First-principles data

Formula	Symmetry	Functional	Result
LiCu(SO₄)(OH)	P2₁/m	r²SCAN+U	minimum H–O interatomic distance 0.97 Å; minimum S–O interatomic distance 1.45 Å; minimum Li–O interatomic distance 1.87 Å; minimum Cu–O interatomic distance 1.91 Å
Ca₂LaYS₄ (calcium lanthanum yttrium sulfide)	P2/m	r²SCAN	minimum Ca–S interatomic distance 2.79 Å; minimum Y–S interatomic distance 2.82 Å; minimum La–S interatomic distance 2.90 Å
LaCuS₂ (lanthanum copper sulfide)	Pnma	r²SCAN	minimum Cu–S interatomic distance 2.30 Å; minimum La–S interatomic distance 2.81 Å
Tl₂PbUSe₄ (thallium lead uranium selenide)	P2/m	r²SCAN+rVV10	minimum U–Se interatomic distance 2.80 Å; minimum Pb–Se interatomic distance 3.04 Å; minimum Tl–Se interatomic distance 3.20 Å